Calculated properties

| Compound | Symmetry | Case | Theory | Remark | Result |
|---|---|---|---|---|---|
| V$_6$RhGa | No. 200 | - | PBEsol | - | electronic DOS in a window of about ±0.4 eV centered on the Fermi energy 1.129 states/eV per atom |
| InGaAl2Sb2As2 | P222 | 2 + 2 superlattice | HSE06 | doubtful: it includes the strain energy of another functional's geometry | enthalpy of formation 0.0 eV atom⁻¹ |
| SnAt$_2$ | - | 2D sheet, two monolayers in the same orientation, astatine above astatine | LDA (VWN) | - | calculated direct gap E$_g$,dir 1.586 eV |
| MoTaO4 | P2/m | - | LDA | - | magnetic moment 0.5 μ_B/atom |
| ZnSiO$_3$ | No. 161 | - | PBEsol | - | shear sound speed (polycrystalline) 5.116 km/s; θ$_D$^el 831.0 K |
| bcc Ti | - | - | N12-SX | - | electronic DOS in a window of about ±0.4 eV centered on the Fermi energy 1.676 states/eV per atom |
| CoIrPt2Cu2 | C2/m | 1 + 1 superlattice | MACE-MPA-0 (machine-learned potential) | - | incompressibility 219 GPa |
| FeCo$_2$Ni$_2$ | No. 85 | 2/2 superlattice | PBEsol+DMFT | - | largest screened d-shell local moment in the paramagnetic phase 2.137 μB; maximum short-time (τ = 0) d-shell moment 2.530 μB |